Crystal, Space group, Case, Theory, Remark, Isotropic hyperfine constant a(²⁹Si) [MHz], Axial component b of the ²⁹Si hyperfine tensor (A∥ = a + 2b) [MHz]
diamond cubic Si, Fd-3m, "interstitial vanadium (V, which isn't a vacancy), charge 0, spin 5/2, about Td symmetry, nucleus: Si with 4 Si at 2.35 to 2.36 Å, 4.51 Å from the atom with the most spin, mean of 12 alike", r²SCAN on HSE06 geometries, the ground state is unsure; the isotropic part lacks core polarization, -4.57, -0.07